At the r2SCAN+rVV10//rev-vdW-DF2 level, the reaction Rh(C2H4)2(Cp)* → Rh(cyclo[CCHCHCHCH])(C2H4)2* + H* on Rh(211) precovered with 7.3 CO per nm² (in-plane cell area 1.78 nm²) (remark: the same calculation in rev-vdW-DF2 missed its lab check on clean surfaces' barriers; the slab's lower magnetic state isn't used) shows a transition-state energy referenced to the vapour-phase reactant of -1.73 eV. According to r2SCAN+rVV10//rev-vdW-DF2, the reaction Cu(Me-amd)* → Cu(CH3NC(CH3)NCH2)* + H* on Al-terminated θ-CuAl2(001) precovered with 16.4 H per nm² (1.46 nm² cell, Me-amd: N,N'-dimethylacetamidinate) (remark: the same calculation in rev-vdW-DF2 missed its lab check on clean surfaces' barriers; the barrier may be too high, as the path starts above the reactants' lowest state; the surface itself rearranges; the layer rearranges into a higher form than its reference, and a lower one may exist; the search may have missed a lower arrangement of the layer; may include a further rebuilding of the surface) has a transition-state energy referenced to the vapour-phase reactant of -3.48 eV and an E_TS(covered) − E_TS(clean), both relative to the gas phase of 0.79 eV. According to RPBE//rev-vdW-DF2, the elementary step AlH(CH3)2* → Al(CH3)2* + H* on the Al termination of Al3Ta(110) at 8.6 nm⁻² Cl precoverage (in-plane cell area 1.4 nm²) (remark: the layer has a lower arrangement that the search missed; the surface itself rearranges; counts from the reactant's rearranged layer; may include a further rebuilding of the surface; the barrier may be too low, as DFT didn't follow the whole path) has a transition-state energy referenced to the vapour-phase reactant of 0.42 eV. At the optB88-vdW//rev-vdW-DF2 level, N2H4* → NH2NH* + H* on Ru(0001) already carrying 5.9 × 10¹⁴ C2H5/cm² (1.02 nm² of surface per periodic cell) (remark: the same calculation in rev-vdW-DF2 missed its lab check on clean surfaces' barriers; any barrier to entering the layer is left out) shows a transition-state energy referenced to the vapour-phase reactant of 0.11 eV. According to RPBE//rev-vdW-DF2, the surface reaction HCOOH_ads → HCOO_ads + H_ads on Mo(110) with 10.7 × 10¹⁴ cm⁻² of preadsorbed CO (in-plane cell area 1.12 nm²) (remark: any barrier to entering the layer is left out) has a transition-state energy referenced to the vapour-phase reactant of 1.68 eV. According to RPBE//rev-vdW-DF2, the surface reaction SiF3N(CH3)2_ads → N(CH3)2_ads + SiF3_ads at the Co/Si-terminated (110) surface of CoSi2 (remark: a lower path, on which other bonds change too, may exist) has a transition-state energy referenced to the vapour-phase reactant of 1.33 eV. According to optB88-vdW//rev-vdW-DF2, the reaction N2H4* → 2 NH2* on Ir(211) precovered with 9.1 NH per nm² (1.09 nm² cell) (remark: the same calculation in rev-vdW-DF2 missed its lab check on clean surfaces' barriers; the barrier may be too high, as the path starts above the reactants' lowest state; the saddle has no imaginary mode on a rigid slab; the layer rearranges into a higher form than its reference, and a lower one may exist; the barrier may be too low, as DFT didn't follow the whole path; any barrier to entering the layer is left out) has a transition-state energy referenced to the vapour-phase reactant of -0.29 eV. According to r2SCAN+rVV10//rev-vdW-DF2, the dissociation of adsorbed SiH3Cl into adsorbed SiH2Cl and adsorbed H on the Si-terminated (011) surface of PtSi (b < a < c setting) precovered with 17.7 Pt per nm² (in-plane cell area 1.58 nm²) (remark: the same calculation in rev-vdW-DF2 missed its lab check on clean surfaces' barriers; the path may rise further; only an estimate, as no saddle converged; further bonds break past the saddle; the top lies below the separated reactants or products) has a transition-state energy referenced to the vapour-phase reactant of -0.77 eV. At the rev-vdW-DF2 level, the reaction Ni(dmap)2* → Ni(CH3N(CH3)CH2C(CH3)O)(dmap)* + H* on Al-terminated NiAl(100) (dmap: 1-dimethylamino-2-propoxide) (remark: this method missed its lab check; the barrier may be too low, as DFT didn't follow the whole path) shows a transition-state energy referenced to the vapour-phase reactant of -4.59 eV. At the rev-vdW-DF2 level, the reaction Si3H8* → SiH3SiHSiH3* + H* on Si-terminated NbSi2(10-12) precovered with 9.1 Cl per nm² (1.53 nm² cell) (remark: this method missed its lab check on clean surfaces' barriers; the layer has a lower arrangement that the search missed; the barrier may be too high, as the path starts above the reactants' lowest state; the surface itself rearranges; the layer rearranges into a higher form than its reference, and a lower one may exist; the search may have missed a lower arrangement of the layer; may include a further rebuilding of the surface) shows a transition-state energy referenced to the vapour-phase reactant of 1.63 eV. At the rev-vdW-DF2 level, the reaction AlH3(N(CH3)3)* → AlH3* + N(CH3)3* on Al/Co-terminated CoAl(110) precovered with 17.6 Co per nm² (in-plane cell area 0.91 nm²) (remark: this method missed its lab check on clean surfaces' barriers; the barrier may be far too high, as the path may not begin at the reactant's lowest pose; the path may rise further; only an estimate, as no saddle converged; further bonds break past the saddle) shows a transition-state energy referenced to the vapour-phase reactant of 0.39 eV. At the r2SCAN+rVV10//rev-vdW-DF2 level, the reaction Ta(CH3)3Cl2* → Ta(CH3)2Cl2* + CH3* on Si-terminated TaSi2(10-12) precovered with 6.5 I per nm² (1.53 nm² cell) (remark: the same calculation in rev-vdW-DF2 missed its lab check on clean surfaces' barriers; the surface itself rearranges; the layer rearranges into a higher form than its reference, and a lower one may exist; the search may have missed a lower arrangement of the layer; only an estimate, as no saddle converged) shows a transition-state energy referenced to the vapour-phase reactant of 1.28 eV. At the optB88-vdW//rev-vdW-DF2 level, the dissociation of adsorbed SiH3N(CH3)2 into adsorbed SiH2N(CH3)2 and adsorbed H on the Si-terminated (011) surface of IrSi (b < a < c setting) precovered with 5.1 F per nm² (in-plane cell area 1.57 nm²) (remark: the same calculation in rev-vdW-DF2 missed its lab check on clean surfaces' barriers; any barrier to entering the layer is left out; only an estimate, as no saddle converged) shows a transition-state energy referenced to the vapour-phase reactant of -1.02 eV. According to RPBE//rev-vdW-DF2, the reaction SiCl3N(C(CH3)(NCH3))(CH3)* ⟶ SiCl2N(C(CH3)(NCH3))(CH3)* + Cl* on a NiSi(010) slab terminated by Ni and Si (cell axes ordered b < a < c) (remark: may include a sideways shift of the top layer, which this method favours; the saddle is mainly another motion than the bond's breaking) has a transition-state energy referenced to the vapour-phase reactant of 0.97 eV. According to optB88-vdW//rev-vdW-DF2, the reaction Sc(Me-amd)Cp2* → Sc(CH3NC(CH3)NCH2)Cp2* + H* on Al/Sc-terminated Al3Sc(111) precovered with 2.5 CH3CH(CH2)CH3 per nm² (2.03 nm² cell, Me-amd: N,N'-dimethylacetamidinate) (remark: the same calculation in rev-vdW-DF2 missed its lab check on clean surfaces' barriers; any barrier to entering the layer is left out) has a transition-state energy referenced to the vapour-phase reactant of -0.30 eV. According to r2SCAN+rVV10//rev-vdW-DF2, Al(CH3)2(Cp)* ⟶ Al(CH3)2* + (Cp)* on Al/Ru-terminated RuAl (110) (remark: the same calculation in rev-vdW-DF2 missed its lab check; the slab's lower magnetic state isn't used; further bonds break past the saddle) has a transition-state energy referenced to the vapour-phase reactant of -3.01 eV.